Computed values

| crystal | symmetry | method | phonon contribution to the Helmholtz free energy (T = 50 K) [meV atom⁻¹] | phonon contribution to the Helmholtz free energy (T = 100 K) [meV atom⁻¹] | phonon contribution to the Helmholtz free energy (T = 200 K) [meV atom⁻¹] | phonon contribution to the Helmholtz free energy (T = 298 K) [meV atom⁻¹] | phonon contribution to the Helmholtz free energy (T = 600 K) [meV atom⁻¹] | phonon contribution to the Helmholtz free energy (T = 1000 K) [meV atom⁻¹] |
|---|---|---|---|---|---|---|---|---|
| LaPtAlO6 | P312 | r2SCAN meta-GGA | 67 | 65 | 56 | 39 | -48 | -220 |
| Heusler Ni2TiAl | - | r2SCAN meta-GGA | 38 | 35 | 20 | -5 | -124 | -341 |
| orthorhombic Cd3SeS2 | Fdd2 | r2SCAN+rVV10 | 28 | 22 | -2 | -37 | -187 | -446 |
| cubic BaTaF7 | Pa-3 | r2SCAN meta-GGA | 52 | 49 | 35 | 13 | -94 | -293 |
| orthorhombic NaHF2 (sodium acid fluoride) | Pnnm | r2SCAN meta-GGA | 95 | 93 | 81 | 63 | -26 | -194 |
| YNiSn | Pnma | r2SCAN meta-GGA | 25 | 20 | -2 | -35 | -182 | -436 |
| orthorhombic SnSbF5 | Pbcm | r2SCAN+rVV10 | 39 | 35 | 17 | -11 | -138 | -365 |
| Ba3CaRu2O9 | P-3m1 | r2SCAN meta-GGA | 57 | 54 | 43 | 22 | -77 | -266 |
| K6CdTe4 | P63mc | r2SCAN+rVV10 | 15 | 7 | -25 | -69 | -249 | -548 |
| cubic ordered Sn0.5Ge0.5 | F-43m | r2SCAN meta-GGA | 27 | 22 | 0.0 | -34 | -180 | -433 |
| Cs2SiP2 | Ibam | r2SCAN+rVV10 | 33 | 27 | 3 | -32 | -178 | -432 |
| AlSiP | R3m | r2SCAN meta-GGA | 59 | 57 | 49 | 32 | -57 | -232 |